{"compound": "3R-molybdenum disulphide", "space_group": "R3m", "system": "molybdenum-site aluminum", "method": "r²SCAN+rVV10 with HSE06 band edges", "remark": "a charge may not be stable; an unsure finite-size correction; this method missed its lab check", "transition level above valence band (-2/-3) [eV]": 1.33, "transition level below conduction band (-2/-3) [eV]": 0.10}